r²SCAN predicts that ZrNH (R-3m) has a theoretical density of 5.39 g/cc, an E_hull (compound itself excluded from the hull) of 60 meV per atom and an E_coh per atom of 5.51 eV per atom.
HSE gives Ne2MoS2 (P-3m1) a calculated smallest direct gap of 2.12 eV.
r2SCAN+U predicts that MnTiCl5 (C2/m) has a formation enthalpy of -1.8 eV per atom.
r²SCAN gives RbMgF3 (P63/mmc) a formation enthalpy of -3.5 eV per atom.